Simulation summary

collision-limit rate theory on PBE0-D3(BJ)//ωB97X-D3(BJ) gives Sn(CH3)Cl + Al(CH3)3 → Sn(CH3)2 + Al(CH3)2Cl (gas-phase ligand exchange) (remark: not checked against measurements; no saddle was found, and the real rate may be far lower) a decadic logarithm of an upper limit on the reaction rate constant in cm³ per molecule per second at 100 °C in the high-pressure limit of -9.5, a decadic logarithm of an upper limit on the reaction rate constant in cm³ per molecule per second at 200 °C in the high-pressure limit of -9.5, a decadic logarithm of an upper limit on the reaction rate constant in cm³ per molecule per second at 300 °C in the high-pressure limit of -9.5 and a decadic logarithm of an upper limit on the reaction rate constant in cm³ per molecule per second at 400 °C in the high-pressure limit of -9.5.

collision-limit rate theory on PW6B95-D3(BJ)//ωB97X-D3(BJ) predicts that the gas-phase reaction RhCl(PF3)2 + H2O2 → Rh(OOH)(PF3)2 + HCl (remark: the same calculation in ωB97M-V missed its lab check on rates; no saddle was found, and the real rate may be far lower) has a decadic logarithm of an upper limit on the reaction rate constant in cm³ per molecule per second at 100 °C in the high-pressure limit of -14.4, a decadic logarithm of an upper limit on the reaction rate constant in cm³ per molecule per second at 200 °C in the high-pressure limit of -13.6, a decadic logarithm of an upper limit on the reaction rate constant in cm³ per molecule per second at 300 °C in the high-pressure limit of -13.0 and a decadic logarithm of an upper limit on the reaction rate constant in cm³ per molecule per second at 400 °C in the high-pressure limit of -12.6.

collision-limit rate theory on ωB97M-V//ωB97X-D3(BJ) predicts that the gas-phase reaction InCl3 + CH3CH2OH → In(CH3CH2O)Cl2 + HCl (remark: this method missed its lab check on rates; no saddle was found, and the real rate may be far lower) has a decadic logarithm of an upper limit on the reaction rate constant in cm³ per molecule per second at 100 °C in the high-pressure limit of -20.6, a decadic logarithm of an upper limit on the reaction rate constant in cm³ per molecule per second at 200 °C in the high-pressure limit of -18.4, a decadic logarithm of an upper limit on the reaction rate constant in cm³ per molecule per second at 300 °C in the high-pressure limit of -16.9 and a decadic logarithm of an upper limit on the reaction rate constant in cm³ per molecule per second at 400 °C in the high-pressure limit of -15.9.

collision-limit rate theory on PW6B95-D3(BJ)//ωB97X-D3(BJ) predicts that the gas-phase oxidative addition CoCp(CO) + HBr → CoHCpBr(CO) (remark: the same calculation in ωB97M-V missed its lab check on rates; no saddle was found, and the real rate may be far lower; a species has a lower, rearranged form; needs a change of spin, so may be far slower; another path, which needs no crossing of spins, may set the rate; may be far slower at low pressure) has a common logarithm of an upper bound on the second-order rate constant in cm³/molecule/s (100 °C, singlet reaction path, infinite-pressure limit) of -9.5, a common logarithm of an upper bound on the second-order rate constant in cm³/molecule/s (200 °C, singlet reaction path, infinite-pressure limit) of -9.5, a common logarithm of an upper bound on the second-order rate constant in cm³/molecule/s (300 °C, singlet reaction path, infinite-pressure limit) of -9.5 and a common logarithm of an upper bound on the second-order rate constant in cm³/molecule/s (400 °C, singlet reaction path, infinite-pressure limit) of -9.7.

collision-limit rate theory on ωB97M-V//ωB97X-D3(BJ) gives ScBr3 + BCl3 → ScBr2Cl + BBrCl2 (gas-phase ligand exchange) (remark: not checked against measurements; no saddle was found, and the real rate may be far lower) a decadic logarithm of an upper limit on the reaction rate constant in cm³ per molecule per second at 100 °C in the high-pressure limit of -10.3, a decadic logarithm of an upper limit on the reaction rate constant in cm³ per molecule per second at 200 °C in the high-pressure limit of -10.0, a decadic logarithm of an upper limit on the reaction rate constant in cm³ per molecule per second at 300 °C in the high-pressure limit of -9.8 and a decadic logarithm of an upper limit on the reaction rate constant in cm³ per molecule per second at 400 °C in the high-pressure limit of -9.7.

collision-limit rate theory on PW6B95-D3(BJ)//ωB97X-D3(BJ) gives the gas-phase reaction Sn(NH2)Cl + NH3 → Sn(NH2)2 + HCl (remark: the same calculation in ωB97M-V missed its lab check on rates; no saddle was found, and the real rate may be far lower) a decadic logarithm of an upper limit on the reaction rate constant in cm³ per molecule per second at 100 °C in the high-pressure limit of -24.6, a decadic logarithm of an upper limit on the reaction rate constant in cm³ per molecule per second at 200 °C in the high-pressure limit of -21.3, a decadic logarithm of an upper limit on the reaction rate constant in cm³ per molecule per second at 300 °C in the high-pressure limit of -19.2 and a decadic logarithm of an upper limit on the reaction rate constant in cm³ per molecule per second at 400 °C in the high-pressure limit of -17.7.

collision theory for hard spheres 5 Å across gives GaH2(C2H5) + BH3 → GaH3 + BH2CH2CH3 (gas-phase ligand exchange) (remark: not checked against measurements; no saddle was found, and the real rate may be far lower) a decadic logarithm of an upper limit on the reaction rate constant in cm³ per molecule per second at 100 °C in the high-pressure limit of -9.2, a decadic logarithm of an upper limit on the reaction rate constant in cm³ per molecule per second at 200 °C in the high-pressure limit of -9.1, a decadic logarithm of an upper limit on the reaction rate constant in cm³ per molecule per second at 300 °C in the high-pressure limit of -9.1 and a decadic logarithm of an upper limit on the reaction rate constant in cm³ per molecule per second at 400 °C in the high-pressure limit of -9.1.

collision theory for hard spheres 5 Å across gives Mo(CH3)Cl3 + Al(CH3)3 → Mo(CH3)2Cl2 + Al(CH3)2Cl (gas-phase ligand exchange) (remark: not checked against measurements; no saddle was found, and the real rate may be far lower) a decadic logarithm of an upper limit on the reaction rate constant in cm³ per molecule per second at 100 °C in the high-pressure limit of -9.5, a decadic logarithm of an upper limit on the reaction rate constant in cm³ per molecule per second at 200 °C in the high-pressure limit of -9.5, a decadic logarithm of an upper limit on the reaction rate constant in cm³ per molecule per second at 300 °C in the high-pressure limit of -9.4 and a decadic logarithm of an upper limit on the reaction rate constant in cm³ per molecule per second at 400 °C in the high-pressure limit of -9.4.

collision-limit rate theory on CCSD(T)//ωB97X-D3(BJ) predicts that the gas-phase ligand exchange TiH2CpCl + SiH4 → TiH3Cp + SiH3Cl (remark: not checked against measurements; no saddle was found, and the real rate may be far lower; one step's saddle wasn't found in DFT) has a decadic logarithm of an upper limit on the reaction rate constant in cm³ per molecule per second at 100 °C in the high-pressure limit of -27.7, a decadic logarithm of an upper limit on the reaction rate constant in cm³ per molecule per second at 200 °C in the high-pressure limit of -23.5, a decadic logarithm of an upper limit on the reaction rate constant in cm³ per molecule per second at 300 °C in the high-pressure limit of -20.8 and a decadic logarithm of an upper limit on the reaction rate constant in cm³ per molecule per second at 400 °C in the high-pressure limit of -18.8.

collision theory for hard spheres 5 Å across predicts that the gas-phase ligand exchange Nb((CH3)3CN)(N(CH3)2)3 + Al(CH3)2Cl → Nb((CH3)3CN)(N(CH3)2)2Cl + Al(N(CH3)2)(CH3)2 (remark: not checked against measurements; no saddle was found, and the real rate may be far lower; the pair may be trapped as a complex) has a decadic logarithm of an upper limit on the reaction rate constant in cm³ per molecule per second at 100 °C in the high-pressure limit of -9.6, a decadic logarithm of an upper limit on the reaction rate constant in cm³ per molecule per second at 200 °C in the high-pressure limit of -9.5, a decadic logarithm of an upper limit on the reaction rate constant in cm³ per molecule per second at 300 °C in the high-pressure limit of -9.5 and a decadic logarithm of an upper limit on the reaction rate constant in cm³ per molecule per second at 400 °C in the high-pressure limit of -9.5.

collision-limit rate theory on PBE0-D3(BJ)//ωB97X-D3(BJ) gives the gas-phase reaction TaH3Br2 + H2 → TaH4Br + HBr (remark: the same calculation in ωB97M-V missed its lab check on rates; no saddle was found, and the real rate may be far lower) a decadic logarithm of an upper limit on the reaction rate constant in cm³ per molecule per second at 100 °C in the high-pressure limit of -35.3, a decadic logarithm of an upper limit on the reaction rate constant in cm³ per molecule per second at 200 °C in the high-pressure limit of -29.5, a decadic logarithm of an upper limit on the reaction rate constant in cm³ per molecule per second at 300 °C in the high-pressure limit of -25.7 and a decadic logarithm of an upper limit on the reaction rate constant in cm³ per molecule per second at 400 °C in the high-pressure limit of -23.0.

collision-limit rate theory on PBE0-D3(BJ)//ωB97X-D3(BJ) predicts that TaHF4 + BH3 → TaH2F3 + BH2F (gas-phase ligand exchange) (remark: not checked against measurements; no saddle was found, and the real rate may be far lower; the pair may be trapped as a complex) has a decadic logarithm of an upper limit on the reaction rate constant in cm³ per molecule per second at 100 °C in the high-pressure limit of -13.3, a decadic logarithm of an upper limit on the reaction rate constant in cm³ per molecule per second at 200 °C in the high-pressure limit of -12.3, a decadic logarithm of an upper limit on the reaction rate constant in cm³ per molecule per second at 300 °C in the high-pressure limit of -11.6 and a decadic logarithm of an upper limit on the reaction rate constant in cm³ per molecule per second at 400 °C in the high-pressure limit of -11.2.

collision-limit rate theory on r2SCAN-D4//ωB97X-D3(BJ) gives the gas-phase ligand exchange ScH2Cl + SiH4 → ScH3 + SiH3Cl (remark: not checked against measurements; no saddle was found, and the real rate may be far lower) a decadic logarithm of an upper limit on the reaction rate constant in cm³ per molecule per second at 100 °C in the high-pressure limit of -30.6, a decadic logarithm of an upper limit on the reaction rate constant in cm³ per molecule per second at 200 °C in the high-pressure limit of -26.1, a decadic logarithm of an upper limit on the reaction rate constant in cm³ per molecule per second at 300 °C in the high-pressure limit of -23.1 and a decadic logarithm of an upper limit on the reaction rate constant in cm³ per molecule per second at 400 °C in the high-pressure limit of -21.0.

collision-limit rate theory on r2SCAN-D4//ωB97X-D3(BJ) gives TiH2I2 + AlH3 → TiH3I + AlH2I (gas-phase ligand exchange) (remark: not checked against measurements; no saddle was found, and the real rate may be far lower; the pair may be trapped as a complex) a decadic logarithm of an upper limit on the reaction rate constant in cm³ per molecule per second at 100 °C in the high-pressure limit of -16.3, a decadic logarithm of an upper limit on the reaction rate constant in cm³ per molecule per second at 200 °C in the high-pressure limit of -14.6, a decadic logarithm of an upper limit on the reaction rate constant in cm³ per molecule per second at 300 °C in the high-pressure limit of -13.5 and a decadic logarithm of an upper limit on the reaction rate constant in cm³ per molecule per second at 400 °C in the high-pressure limit of -12.8.

collision-limit rate theory on CCSD(T)//ωB97X-D3(BJ) gives the gas-phase protolysis Hf(NH2)2F2 + NH3 → Hf(NH2)3F + HF (remark: the same calculation in ωB97M-V missed its lab check on rates; no saddle was found, and the real rate may be far lower) a decadic logarithm of an upper limit on the reaction rate constant in cm³ per molecule per second at 100 °C in the high-pressure limit of -25.1, a decadic logarithm of an upper limit on the reaction rate constant in cm³ per molecule per second at 200 °C in the high-pressure limit of -21.7, a decadic logarithm of an upper limit on the reaction rate constant in cm³ per molecule per second at 300 °C in the high-pressure limit of -19.5 and a decadic logarithm of an upper limit on the reaction rate constant in cm³ per molecule per second at 400 °C in the high-pressure limit of -17.9.

collision theory for hard spheres 5 Å across gives the protolysis of Ta(N(CH3)2)5 by HCOOH in the gas phase, giving Ta(N(CH3)2)4(HCOO) and HN(CH3)2 (remark: not checked against measurements; no saddle was found, and the real rate may be far lower) a decadic logarithm of an upper limit on the reaction rate constant in cm³ per molecule per second at 100 °C in the high-pressure limit of -9.5, a decadic logarithm of an upper limit on the reaction rate constant in cm³ per molecule per second at 200 °C in the high-pressure limit of -9.4, a decadic logarithm of an upper limit on the reaction rate constant in cm³ per molecule per second at 300 °C in the high-pressure limit of -9.4 and a decadic logarithm of an upper limit on the reaction rate constant in cm³ per molecule per second at 400 °C in the high-pressure limit of -9.3.